Computed values

Within r²SCAN, Ir2Pt in I4/mmm is found to have a nearest-neighbour Ir–Ir distance of 2.65 Å and a nearest-neighbour Pt–Pt distance of 2.74 Å.

Within r²SCAN+rVV10, Rb2NaLiTe2 in Ibam is found to have a principal EFG component Vzz at the Rb site of 1.51 ×10²¹ V/m², an EFG asymmetry parameter η at the Rb site of 0.33, a magnitude of CQ(Rb) of 4.87 MHz, a highest NQR transition frequency for Rb of 2.48 MHz, a principal EFG component Vzz at the Na site of 0.45 ×10²¹ V/m² and an EFG asymmetry parameter η at the Na site of 0.69.

Within r²SCAN, Ga2SeS2 in Imm2 is found to have a Ga 4s PDOS per atom integrated over occupied states of 1.0, an occupied Ga 4s band centre relative to the VBM of -8.51 eV, a Ga 4p PDOS per atom integrated over occupied states of 1.7, a Se 4p PDOS per atom integrated over occupied states of 4.5, an occupied Se 4p band centre relative to the VBM of -2.65 eV and a S 3p PDOS per atom integrated over occupied states of 4.5.

MgAg2Au2 in C2/m was studied in r²SCAN, where its atomic volume equals 17.4 A^3/atom.